Compound & Space group & Theory & Mean atomic volume [Å^3/atom] \\
\hline
GaAu5Sr & I-4m2 & r2SCAN & 19.8 \\
CuPt2Cr & Pmmm & r2SCAN & 13.9 \\
Ca2Au3Zn6 & P-62m & r2SCAN & 19.2 \\
GaCuMg & Imma & r2SCAN & 15.4 \\
HfIn2MnO6 & R3 & r2SCAN+U & 12.5 \\
Ga3ZnPt4Ba2 & P-4m2 & r2SCAN & 20.9 \\
C6H6NO8PrS & P-1 & r2SCAN+rVV10 & 10.4 \\
Ti6Sb2S & P-62m & r2SCAN & 17.1 \\
BaCuCl3 & P21/c & r2SCAN+rVV10 & 25.5 \\
MoI3 & P2_1/m & r2SCAN+U+rVV10 & 37.6 \\
AlSc3O & Cmcm & r2SCAN & 17.1 \\
NiMg14SrO16 & Pmmm & r2SCAN+U & 9.9 \\
OsAlBiO6 & P312 & r2SCAN & 12.1 \\
Pd3K3As2 & R-3m & r2SCAN+rVV10 & 24.1 \\
MnAcOTe2 & C2/m & r2SCAN & 24.5 \\
Bi3Ba8SbBr4 & R-3m & r2SCAN+rVV10 & 42.1 \\
CaAu8Zn4 & I4/mmm & r2SCAN & 17.4 \\
VNb2TaTe8 & R3m & r2SCAN+rVV10 & 27.2 \\
Al3NiMg & Pnma & r2SCAN & 16.2 \\
U3AgRb2S8 & Cm & r2SCAN+rVV10 & 30.4 \\
Sn2ZrCu2S5 & C2/m & r2SCAN & 20.6 \\
PuRbTe4 & P4/nbm & r2SCAN+rVV10 & 35.9 \\
W3V3B8 & Pmm2 & r2SCAN & 9.1 \\
InAgBa4 & C2/c & r2SCAN & 47.3 \\